DFT results

## ZrTiN2O (Cc, no. 9)
MACE-MPA-0 (machine-learned potential) results
ΔEf: -2.02 eV atom⁻¹

## TaMoN2 (P3m1, no. 156), neutral H_i, periodic cell with 32 atoms
DFT (PBEsol) results
DOS within ~0.4 eV of EF: 0.310 states/eV per atom

## RhPt(11-20) surface (R-3m, no. 166), slab thickness = 9.7 Å
DFT (PBE) results
work function: 4.97 eV

## SnSi2(110) surface (I4/mmm, no. 139), slab thickness = 9.4 Å
SCAN results
work function: 4.38 eV

## In2NbVO6 (R-3, no. 148)
DFT (PBEsol) results
magnetization M: 0.16 μ_B/atom

## NaLi5P2 (P3m1, no. 156)
hybrid DFT (HSE06) results
calculated band gap Eg: 1.56 eV

## Ga2TeS, isolated sheet
DFT (LDA) results
remark: doubtful
ionization energy: 4.91 eV

## Sr2CoH6 (Fm-3m), (111) surface, 4.3 Å film
DFT (PBEsol) results
DOS within ~0.2 eV of EF: 0.363 states/eV per atom

## wurtzite GaP(10-10) surface, slab thickness = 10.0 Å
PET-OMat-S (machine-learned potential) results
E_surf: 0.64 J/m2
measured: GaP (zinc-blende, F-43m): surface energy 1.9 J/m² ((110) face)

## Li2GaAlO4 (C2/m), (010) surface, 5.7 Å film
PBE+D3 results
electron affinity χ: 3.02 eV

## Ga2NP(11-20) surface (P3m1, no. 156), slab thickness = 5.3 Å
optB88-vdW results
electron affinity χ: 4.78 eV

## Nb2AsP (Imm2, no. 44)
DFT (PBEsol) results
remark: doubtful
DOS within ~0.2 eV of EF: 0.183 states/eV per atom

## BaSbCl(010) surface (Cc, no. 9), slab thickness = 5.3 Å
DFT (PBEsol) results
remark: doubtful: the cells may differ in a second way, such as a distortion that only some of them made, so their differences needn't come from the stated change
ionization energy: 4.07 eV

## Be2IBr3 (Cm, no. 8)
PBE+D3(BJ) results
directionally averaged hole effective mass (harmonic mean): 2.521 m0
modulus of rigidity (Hill average): 5.93 GPa
E_Hill: 14.73 GPa
ω_max(Γ) of the simulation cell: 568.5 cm⁻¹
enthalpy of mixing ΔH_mix from the Ibam end members BeBr2 and BeI2: 5.294 meV per atom
ν_VRH: 0.242

## Mg3ZnO4 (R-3m, no. 166), neutral Mg_Zn, periodic cell with 32 atoms
DFT (PBE) results
mean outward relaxation of the nearest neighbours around the defect: -0.026 Å
largest atomic shift in the host crystal: 0.026 Å

## portlandite CaH2O2, isolated sheet, 1 ML
r2SCAN+D3(BJ) results
effective mass of electrons: 0.76 m0